At the DFT (r2SCAN) level, Sn2O(SO4) [P-421c] shows a volume of 17 Å³ per atom.

At the DFT (r2SCAN) level, the (10-12) surface of Fe3Ni2Si3 [P63/mcm] (remark: on (10−12), O next to Si, H to Ni) shows a barrier to splitting gaseous H2O in r2SCAN of 0.16 eV, a barrier to splitting adsorbed H2O in r2SCAN of 0.60 eV, a transition-state energy for splitting H2O in r2SCAN of 0.16 eV and an energy of H2O's fragments side by side in r2SCAN of -1.34 eV.

According to RPBE, the (001) surface of NiZn2 [Cmm2] (remark: on the Ni side of (001), C next to Ni, O to Zn) has an energy of CO2's fragments side by side in RPBE of 0.00 eV.

According to r²SCAN+rVV10, the (100) surface of BaAg2GeS4 [I222] has a surface energy of 0.5 J/m².

According to r²SCAN+U+rVV10, W3Mo2O15 [Pnma] has a volume of 13 Å³ per atom.

At the DFT (r2SCAN) level, Fe4Co3Si [R-3m] shows a largest atomic moment of 2.96 μB, a magnetisation of 1.97 T, a size of the spin polarisation at Fermi level of 7 % and a lead of parallel spins over the best other order of 183 meV per magnetic atom.

According to hybrid DFT (HSE06), PbAs2O6 [P-31m] has a volume of 13 Å³ per atom.

At the DFT (r2SCAN) level, AgRu(SO4)2 [C2/m] shows a volume of 13 Å³ per atom.

According to DFT (PBEsol), the (0001) surface of Ta9Sn3N4 [P63/mcm] has a work function of 4.7 eV.

At the DFT (r2SCAN) level, NaNbN2 [R32] shows a net magnetic moment of 0.0 μB per atom.

According to DFT (r2SCAN), CrNb5O6 [P4/mmm] has a largest atomic moment of 2.51 μB, a magnetisation of 0.00 T, a size of the spin polarisation at Fermi level of 0.00 % and a lead of parallel spins over the best other order of -168 meV per magnetic atom.

According to DFT (r2SCAN), Zn5S3F4 [C2221] has an electronic permittivity by r2SCAN of 4.10.

At the DFT (r2SCAN) level, MnFe6Al [Cmmm] shows a density of 7.24 g/cm³, an energy above competing phases of 71 meV/atom, a cohesive energy of 4.38 eV/atom and a states at Fermi level of 0.46 per eV per atom.

According to DFT (r2SCAN), MnCo6B3 [P63mc] has a formation energy of -0.2 eV per atom.

According to DFT (r2SCAN), Ca3Mo2O9 [Pnma] has a net magnetic moment of 0.0 μB per atom.

At the DFT (r2SCAN) level, ZnMoN2 [P63mc] shows a volume of 10 Å³ per atom.

At the hybrid DFT (HSE06) level, PtSO4 [P42/m] shows a computed band gap of 4.1 eV.

At the r²SCAN+rVV10 level, Cs3B11CH2 [I4mm] shows a density of 3.94 g/cm³, an energy above competing phases of 56 meV/atom and a cohesive energy of 5.09 eV/atom.

According to r²SCAN+rVV10, CdIn2Zr2S8 [C2221] has a formation energy of -1.2 eV per atom.

At the DFT (r2SCAN) level, MgBeSi2N4 [I-4] shows a volume of 9 Å³ per atom.

According to DFT (r2SCAN), BPH [Cm] has a net magnetic moment of 0.0 μB per atom.

According to DFT (r2SCAN), KPa2ScP4 [R-3m] has a bulk modulus of 70 GPa.

At the hybrid DFT (HSE06) level, Rb2In4Se7 [P31c] shows a computed band gap of 1.7 eV.

According to DFT (r2SCAN), HoScRe3Os [R3m] has a volume of 18 Å³ per atom.